DFT results

Compound; Space group; Theory; Result
ScLaInSn; F-43m, No. 216; r2SCAN; "density of states within about 0.2 eV of the Fermi energy 0.946 states/eV per atom; average band velocity magnitude at EF 3.393 10⁵ m/s; free-carrier plasma energy averaged over all directions 4.009 eV; directionally averaged resistivity–mean free path product 17.45 10⁻¹⁶ Ω m²"
Mg2YZn4; I4/mmm, No. 139; vdW-DF3-opt2; density of states within about 0.2 eV of the Fermi energy 0.379 states/eV per atom